{"compound": "Ca2P2Se6", "space_group": "P21/c", "system": "at 300 K", "method": "r2SCAN", "lattice thermal conductivity (a) [W/(m K)]": 0.95, "lattice thermal conductivity (b) [W/(m K)]": 0.99, "lattice thermal conductivity (c) [W/(m K)]": 0.90}
{"compound": "As4 Be1 Mg1 Si2", "space_group": "I-4", "system": "at 300 kelvin", "method": "r2SCAN", "lattice thermal conductivity (a) [W/(m K)]": 31, "lattice thermal conductivity (b) [W/(m K)]": 31, "lattice thermal conductivity (c) [W/(m K)]": 30}